Fe3AlSi2 (space group P4/mmm), interstitial Na by r2SCAN meta-GGA (remark: with one Fe atom pushed out of its site) => insertion voltage V_ins (one Na atom added) -6.54 V, relaxation volume of one Na interstitial 40.2 Å³
ZnMoN2 (space group P6_3mc), Na_i center by r2SCAN meta-GGA => insertion voltage V_ins (one Na atom added) -3.45 V, relaxation volume of one Na interstitial 11.6 Å³, net cell magnetic moment change ΔM for one added Na atom 0.00 μB
ordered Cd0.8Zn0.2O (space group R3m), Na_i center by r2SCAN meta-GGA (remark: may include the filling of a band) => insertion voltage V_ins (one Na atom added) 1.41 V